Simulation summary

Formula & Space group & System & Method & Result \\
\hline
NbW₃Se₈ & Pmm2 & - & LDA & DOS within ~0.4 eV of EF 0.254 states/eV per atom \\
GaAl₂N₃ & Immm & -0.8% uniaxial strain parallel to [100] & PBEsol+D3(BJ) & conduction-band effective mass 0.38 m0 \\